Simulation summary

cyclo[CCCH$_2$CH$_2$CH(O)CH]* → CCH$_2$CH$_2$CH(O)CHC* on Ru(0001) was studied in harmonic transition-state theory on optB88-vdW//rev-vdW-DF2 (remark: the same calculation in rev-vdW-DF2 missed its lab check on barriers), where its log10 of the forward rate constant in s⁻¹ (200 °C) equals 9.1, its log10 of the forward rate constant in s⁻¹ (300 °C) equals 9.8, its log10 of the forward rate constant in s⁻¹ (400 °C) equals 10.2 and its log10 of the backward rate constant in s⁻¹ (300 °C) equals 1.9.
An O atom (neighbours Ga at 1.86 Å (which has 4 O), Ga at 1.88 Å (4 O), In at 2.20 Å (5 O); 2.41 Å from the defect) at an O vacancy (charge +2; the missing O was bonded to 2 Ga and 1 Zn; nearest metals Ga at 1.6 Å, Zn at 1.9 Å, Zn at 2.5 Å, Ga at 2.8 Å and Zn at 3.1 Å) in am-InGaZnO$_4$ (1 eV broadening, energy scale calibrated to ZnO's measured peak) was studied in r²SCAN with half a core hole (remark: not checked against measurements; a learned potential made the glass; includes a lasting rearrangement of the glass), where its peak cross-section of the O K-edge absorption (1st of 3 peaks) equals 0.99 Mb, its peak cross-section of the O K-edge absorption (2nd of 3 peaks) equals 1.15 Mb and its peak cross-section of the O K-edge absorption (3rd of 3 peaks) equals 0.58 Mb.